We ran DFT-HSE06 on Si on Ga's site with added H near the interface of Al2O3 on GaN(0001) (6.1 Å from the Al2O3/Ga-face GaN(0001) interface (interface 1), on the GaN side) (remark: one site in one model; the passivant doesn't stay bonded at the defect) and found that its net spin magnetic moment in charge state +2 is 0.00 Bohr magnetons. When the oxidation of the Ge–Ge bond in the germanium cluster model Ge(GeH3)(OH)2–GeH3 by peracetic acid in aqueous solution (reactants plus 3 explicit H2O, etchant conc. 1 M, multistep oxidative route) is calculated with ωB97M-V/C-PCM//B3LYP-D4 (remark: this method missed its lab check; the change with temperature is unreliable; B3LYP-D4 and ωB97M-V disagree, so the saddle may be misplaced; probably too high, as this functional overestimates saddles with a long O-O bond; ωB97M-V's barriers for Ge and SiGe are far above those from measured etch rates), the log10(k_Eyring/s⁻¹) per bond at 80 °C with 1 mol/L etchant is -5.0. We ran ωB97M-V/SMD//B3LYP-D4 on Hf-O bond breaking by H2O in the water-solvated Hf(OH)3-OHf(OH)3 cluster model of HfO2 (1 extra explicit H2O, pure water, hydrolysis) (remark: this method missed its lab check; includes the metal's uptake of water; the metal may hold too few waters; forms with a further bridge, which can be much lower, were left out) and found that its reactant complex (RC) electronic energy relative to infinitely separated reactants is -93.8 kJ mol⁻¹, its TS electronic energy relative to free reactants (Hf-O bond breaking) is -45.5 kJ mol⁻¹ and its electronic energy of the product complex relative to the isolated reactants is -46.4 kJ mol⁻¹. We ran DFT (LDA) on wurtzite ZnO alloyed with Na and Y at 16.7% and 16.7% of the cation sites, respectively (zero external stress, random alloy modelled by one Zn32Na8Y8O48 SQS, no domain walls) (remark: the same calculation in r2SCAN+rVV10 missed its lab check; uncertain, as one strain is very soft) and found that its d31 is -10.9 pm/V and its d15 is -16.4 pm/V. We ran HSE06-D3(BJ)//r2SCAN+rVV10 on the reaction O-Zr(NMe2)3* + H2O → O-Zr(NMe2)2(OH)* + HNMe2 (co-reactant's ligand exchange; following O-H* + Zr(NMe2)4 → O-Zr(NMe2)3* + HNMe2; the grafted Zr is bonded to two O and one OH of the surface) on hydroxylated monoclinic ZrO2(001), with 7.5 bridging OH per nm² (1.07 nm² cell) (remark: r2SCAN+rVV10 missed its lab check on barriers; a higher saddle may lie on the way; a lower path may exist; the barrier may be largely the molecule's release from another site) and found that its activation energy from the adsorbed state is 0.66 eV, its saddle-point energy relative to the reactant asymptote is -0.19 eV and its reverse energy barrier from the product state before desorption is 1.13 eV. When vacancy-mediated Rh diffusion in tantalum disilicide (space group No. 180) (on the Ta sublattice, in a pair with one Ta vacancy) is calculated with DFT-r2SCAN (remark: not checked against measurements; an upper bound; a lower path may be missing; activation energies built on it missed their lab check), the migration energy for three-dimensional diffusion is 5.60 eV and the highest transition-state energy among the impurity hops, referenced to the ground-state impurity–vacancy complex is 3.77 eV. When silicon carbide (space group No. 216) (stretched along [100] with all other stress components relaxed to a constant 8 GPa hydrostatic pressure, stress and strain in excess of their hydrostatic values) is calculated with DFT-r2SCAN, the min. Si-C distance at max. stress (neighbors defined at zero strain) is 2.08 Å and the max. Si-C interatomic distance at max. stress (zero-strain neighbor list) is 2.08 Å. We ran rev-vdW-DF2 on CH3CH(CH3)OH* dissociation to CH3C(CH3)OH* + H* on PF3/Ir(111) with 2.9 PF3 species/nm² (cell cross-section 1.03 nm^2) (remark: this method missed its lab check on clean surfaces' barriers; any barrier to entering the layer is left out) and found that its apparent activation barrier, referenced to the gas-phase reactant is -0.19 eV. When a Mn interstitial (Mn_i) in zinc-blende ZnSe (space group No. 216) (under the most favourable growth conditions for the dopant, Δμ_Mn = -0.38 eV relative to the elemental phase) is calculated with r2SCAN with HSE06 band edges (remark: a lower state may be missing; not checked against measurements), the charge-state +2 formation energy (E_F at the VB maximum) is -1.02 eV, the charge-state +1 formation energy (E_F at the VB maximum) is 0.78 eV and the midgap formation energy is 1.40 eV. We ran rev-vdW-DF2 on TiN(100) with one N at 2.1 Å depth replaced by Hf (relaxed Hf position: off-site) (remark: metastable, as a structure with a displaced host atom lies over 1 eV lower) and found that its height of Hf relative to the top atomic plane of the clean surface is -2.71 Å, its Hf displacement from the ideal lattice site is 1.12 Å, its distance from the hafnium atom to its nearest nitrogen neighbor is 2.08 Å, its distance from the hafnium atom to its nearest titanium neighbor is 2.22 Å, its Bader charge of the hafnium atom is 0.61 e and its maximum relaxation distance of any host atom is 1.07 Å. When the vacancy–Li complex (V_O–Li_Ga) in beta-gallium oxide (CN(O site) = 3 Ga at 1.91 Å on average, CN(Ga site) = 6 O at 2.00 Å on average, total moment 1 μ_B in the -1 charge state and 0 μ_B in the -2 charge state, using the metastable structure of the -2 charge state) is calculated with DD-r2SCAN (remark: one charge is never the lowest (negative U); such values missed their lab check), the vertical photoionization energy for electron emission from charge state -2 is 3.22 eV. When an O atom (bonded to 3 In and 1 Zn; 2.85 Å from the defect) at interstitial H (charge -1; as a hydroxyl; nearest metals Zn at 2.5 Å, In at 2.6 Å, In at 2.6 Å, Zn at 2.7 Å and In at 2.9 Å) in amorphous ternary oxide containing indium and zinc in a mole ratio of 2 to 1 is calculated with DFT-r2SCAN (remark: such values missed their lab check; a learned potential made the glass; it may ionize in a larger cell; metals trap two of the electrons, and in HSE06 such forms are almost never as stable as charge +1; includes a lasting rearrangement of the glass), the ¹⁷O quadrupole coupling constant (C_Q) is -2.93 MHz and the EFG tensor asymmetry is 0.61. When the earliest intermediate in the water-mediated cleavage of the Si-O bond joining Si(OH)2F to OSiH3 (a SiO2 cluster model) in water (1 further explicit water, in pure water, associative path; at this point: adduct) is calculated with ωB97M-V/SMD//B3LYP-D4, the WBI of the Si–O bond to the leaving group is 0.68, the central Si atomic charge (IAO) is 1.93 e and the IAO charge on the leaving O is -1.03 e. When molybdenum phosphide (space group No. 187) (WC-type crystal, [0001] tensile test, cell otherwise free to relax) is calculated with DFT-PBEsol (remark: past the first instability in r2SCAN), the true tensile stress at 32.5% strain is 49.7 GPa, the true tensile stress at 35% strain is 51.1 GPa, the true tensile stress at 37.5% strain is 51.7 GPa, the true tensile stress at 40% strain is 50.8 GPa and the true tensile stress at 42.5% strain is 47.7 GPa. When Si on Hf's site next to Y on Hf's site in HfSiO4 (space group I41/amd) (charge -2, spin 1/2, about C1 symmetry, nucleus: Hf with 8 O at 2.03 to 2.31 Å, 3.45 Å from the atom with the most spin) is calculated with r2SCAN on HSE06 geometries (remark: the isotropic part lacks core polarization), the Hf-177 isotropic HFCC is -1.86 MHz and the ¹⁷⁷Hf anisotropic hyperfine parameter b (A∥ = a + 2b) is -0.05 MHz. We ran LAK on r2SCAN+rVV10 geometries on Mo-doped 2H-WSe2 (P63/mmc) with 4.17% of W sites substituted (6.7×10²⁰ cm⁻³) (layered bulk, neutral dopants in a periodic supercell, undoped r2SCAN+rVV10 lattice parameters, without SOC) (remark: not checked against measurements) and found that its change in VBM energy due to doping, with the host atom cores as reference is -0.006 eV, its remaining spectral weight at the top of the valence band is 100 %, its Mo contribution to the valence band maximum is 4.2 %, its energy shift of the bottom of the conduction band on doping, with the cores of the host atoms lined up is -0.012 eV, its conduction-band-edge spectral weight after doping is 99 % and its Mo contribution to the conduction band minimum is 8.4 %.